Calculated properties

Compound & Symmetry & Case & Theory & Remark & Result \\
\hline
rhombohedral GaSb2Se & R3m, no. 160 & applied [0001]–[11-20] shear of +5.4% & rev-vdW-DF2 & - & density of states within about 0.2 eV of the Fermi level 0.401 states/eV per atom; mean Fermi velocity 6.726 10⁵ m/s; energy relative to the unstrained cell 0.676 meV/atom; shear stress 0.420 GPa \\
orthorhombic Sn2Ir2Mg & Pmmn, no. 59 & - & WC & - & density of states within about 0.2 eV of the Fermi level 0.417 states/eV per atom \\
tetragonal Ag3Ti2 & I4/mmm, no. 139 & - & HSEsol & - & density of states within about 0.2 eV of the Fermi level 0.432 states/eV per atom; spin polarisation near the Fermi level -3.75 %; largest spin moment on one atom 0.948 μB \\
tetragonal InZn2Sb2 & I4/mmm, no. 139 & biaxial ε∥ = +1.2%, (110) plane & r2SCAN & - & density of states within about 0.2 eV of the Fermi level 0.297 states/eV per atom; energy relative to the unstrained cell 0.387 meV/atom; mean in-plane stress, positive in tension 0.317 GPa \\
cubic YB6 & Pm-3m, no. 221 & under uniaxial strain of +1% in the [111] direction & PBEsol & - & density of states within about 0.2 eV of the Fermi level 0.121 states/eV per atom; energy relative to the unstrained cell 0.265 meV/atom; uniaxial stress, positive in tension 0.903 GPa \\
rhombohedral MnTeS2 & R-3m, no. 166 & biaxial ε∥ = +1%, (0001) plane & HSE06 & - & density of states within about 0.2 eV of the Fermi level 0.419 states/eV per atom; spin polarisation near the Fermi level 48.74 %; largest spin moment on one atom 3.838 μB \\
Nb5C4N & R-3m & at 10 GPa & SG4 & - & density of states within about 0.2 eV of the Fermi level 0.360 states/eV per atom \\
cubic Pd3LuB & Pm-3m, no. 221 & - & EV93 & - & density of states within about 0.2 eV of the Fermi level 0.565 states/eV per atom \\
monoclinic Al5Ni2Ru3 & P2/m, no. 10 & - & r2SCAN & - & density of states within about 0.2 eV of the Fermi level 0.214 states/eV per atom \\
cubic Ni3Ti5 & Im-3m, no. 229 & - & mBEEF & - & density of states within about 0.2 eV of the Fermi level 1.568 states/eV per atom \\
rhombohedral SnU & R-3m, no. 166 & - & PBEsol+SOC & - & density of states within about 0.2 eV of the Fermi level 2.370 states/eV per atom; largest spin moment on one atom 1.705 μB; largest orbital moment on one atom, in size 0.845 μB; energy relative to the P4/mmm structure -5.23 meV/atom \\
CoCuAl2 & I4/mmm & +1% uniaxial strain along [110] & r2SCAN & - & density of states within about 0.2 eV of the Fermi level 0.467 states/eV per atom; energy relative to the unstrained cell 0.482 meV/atom; uniaxial stress, positive in tension 1.238 GPa \\
Ag2CuNTe4 & I-4 & - & PBEsol & - & density of states within about 0.2 eV of the Fermi level 0.405 states/eV per atom \\
SrHfSb & I4/mmm & - & LDA & - & density of states within about 0.2 eV of the Fermi level 0.875 states/eV per atom \\
Hf4TiCr & Amm2 & - & LDA & - & density of states within about 0.2 eV of the Fermi level 1.335 states/eV per atom \\
tetragonal Zn6CoLa & P4/mmm, no. 123 & - & vdW-DF-cx & not the ground state & density of states within about 0.2 eV of the Fermi level 0.863 states/eV per atom; spin polarisation near the Fermi level -13.17 %; largest spin moment on one atom 0.536 μB \\